First-principles data

We ran DFT (PBEsol) on AlV$_3$O$_6$ (aluminum vanadium oxide) (Pm) and found that its mean distance from the V site to its first shell of neighbours is 1.963 Å.
We ran DFT (PBE) on VWO5 (Pmn21) (remark: doubtful: the result may have an error that comes from the set-up or the analysis) and found that its mean distance from the V site to its first shell of neighbours is 1.608 Å.
We ran DFT (PBEsol) on HfVO$_4$ (hafnium vanadium oxide) (Cm) and found that its mean distance from the V site to its first shell of neighbours is 1.935 Å.
We ran DFT (PBE) on C1 Pb1 Sn1 V1 (P3m1) (at the lattice parameters of PbSiCSn) (remark: doubtful) and found that its mean distance from the V site to its first shell of neighbours is 1.847 Å.
When GeVCSn (P3m1) is calculated with DFT (PBEsol) (remark: doubtful: the result may have an error that comes from the set-up or the analysis), the mean distance from the V site to its first shell of neighbours is 2.413 Å.